Simulation summary

According to DFT-PBEsol, Pt substituting for Ni in NiCr2O4 (space group I41/amd) (1 in 4) has a mean distance from the doped site to its 4 nearest neighbours of 2.092 Å.